Computed values

* Ba2SnTe2Se2 (P21/m): r2SCAN + SOC valence-band spin splitting 0.00 meV, valence-band linear Rashba/Dresselhaus spin-splitting coefficient 0.00 eV Å, conduction-electron spin splitting 0.00 meV, conduction-band spin-splitting coefficient α 0.00 eV Å
* sodium trimetaphosphate (NaPO3): hybrid DFT (HSE06) theoretical band gap Eg 7.15 eV
* AgTmS2 (No. 109): DFT (r2SCAN) ⟨q_Bader⟩(Ag) 0.46 e, ⟨q_Bader⟩(Tm) 2.00 e, ⟨q_Bader⟩(S) -1.23 e
* Mg2GeSe4 (No. 62): DFT (r2SCAN) ⟨q_Bader⟩(Mg) 1.68 e, ⟨q_Bader⟩(Ge) 1.06 e, ⟨q_Bader⟩(Se) -1.11 e
* LuICl2 (No. 12): r2SCAN+rVV10 electric field gradient (EFG) Vzz at lutetium nuclei -4.40 ×10²¹ V/m², electric field gradient asymmetry η at the lutetium nucleus 0.17, magnitude of CQ(Lu) 371 MHz, highest ν_NQR(Lu) 79.3 MHz, electric field gradient (EFG) Vzz at iodine nuclei -16.8 ×10²¹ V/m², electric field gradient asymmetry η at the iodine nucleus 0.14
* Al4Zn3 (No. 191): DFT (r2SCAN) real relative permittivity (n² − k²) at 633 nm -54, imaginary part of the dielectric function at 633 nm 24
* C2H8ClN5O (No. 2): r2SCAN+rVV10 bulk modulus B 19 GPa
* Zn2MgCe (No. 225): DFT (r2SCAN) ⟨q_Bader⟩(Ce) 1.14 e, ⟨q_Bader⟩(Mg) 1.45 e, ⟨q_Bader⟩(Zn) -1.30 e
* Pt2Cu3Ga (C2/c): DFT (r2SCAN) absorption cross section per unit volume of a small sphere in water from 400 to 700 nm 20 μm²/μm³, absorption cross section per unit volume of a small sphere in water from 700 to 1350 nm 5.1 μm²/μm³
* ScY2Ca (No. 123): DFT (r2SCAN) mean atomic volume 33.6 Å^3/atom
* AmK3F7 (No. 8): DFT (r2SCAN) net magnetic moment μ 0.45 μB per atom
* SnIr5Sc6 (No. 71): DFT (r2SCAN) DOS at the Fermi level 0.40 per eV per atom
* SrMgGa2 (Pnma): DFT (r2SCAN) interband part of Im ε(ω) at a photon energy of 3 eV 14, interband part of Im ε(ω) at a photon energy of 5 eV 4.7
* BaNiAgP (P4/nmm): DFT (r2SCAN) ⟨q_Bader⟩(Ba) 1.22 e, ⟨q_Bader⟩(Ni) 0.10 e, ⟨q_Bader⟩(Ag) -0.39 e, ⟨q_Bader⟩(P) -0.93 e
* Ga2Te3 (No. 12): r2SCAN+rVV10 hole effective mass along the b axis 0.16 m0, hole effective mass at 3° from the c axis 2.8 m0, hole eff. mass (3° from bc-plane normal) 12 m0; vs measured: Ga2Te3 (α, cubic, F-43m): hole mass = 0.23 m_e
* V2CoBaO8 (No. 147): r2SCAN+U dE_g/dP -2.2 meV/GPa, theoretical hydrostatic deformation potential of the gap (dE_g/dlnV) 0.10 eV, theoretical derivative of the smallest direct gap with respect to ln V 0.16 eV, d ln M/d ln V 0.26, bulk modulus under hydrostatic loading 45.3 GPa